Computed values

1. CaPtSi(010) surface (Pnma, orthorhombic), 8.7 Å thick film: SevenNet-l3i5 (machine-learned potential) surface energy 0.8 J/m2
2. LaCuO3(010) surface (Pbcm, orthorhombic), 12.6 Å thick film: DFT-r2SCAN surface energy 1.1 J/m2